Computed values

r2SCAN+rVV10//rev-vdW-DF2 gives SiClCH3(ads) → SiCH3(ads) + Cl(ads) on the Ni(111) surface (remark: the same calculation in rev-vdW-DF2 missed its lab check) an energy barrier for the surface reaction from the adsorbed initial state of 0.13 eV.

DD-PBE0 on HSE06 geometries gives S on O's site in monoclinic HfO2 in P21/c (charge +3, spin 1/2, on the O site with 3 Hf at a mean 2.08 Å, about C1 symmetry, nucleus: Hf with 7 O at 2.09 to 2.25 Å and 1 S at 2.61 Å, 2.61 Å from the atom with the most spin) (remark: this charge is never the stable one) a net spin within the atom's Voronoi cell of 0.003 electrons.

ωB97M-V/SMD//B3LYP-D4 gives aqueous-phase Si–N bond rupture by the F⁻ ion at a corner SiF-NH linkage (silicon nitride modelled as a Si$_4$(NH)$_6$ cage with H on its other corners) (3 additional explicit water molecules, 1 M etchant, associative mechanism) (remark: this method missed its lab check) a relative electronic energy of the product complex (separated reactants set to zero) of -135.6 kJ/mol.

ωB97M-V/SMD//B3LYP-D4 with 12 explicit outer waters and a learned potential's vibrations gives the aqueous conversion of [NbO(H3SiO4)(OH)3(H2O)]⁻ (octahedral, singlet, ligand bound by 1 O, protonated at O ×3) to [NbO(H3SiO4)(OH)3]⁻ (square pyramidal, singlet, ligand bound by 1 O, protonated at O ×3) (balanced by liquid water; ligand, in any protonation state: silicate) (remark: not checked against measurements; unsure by about 10 kJ/mol) a ΔG⦵ at 25 °C of 7.0 kJ/mol.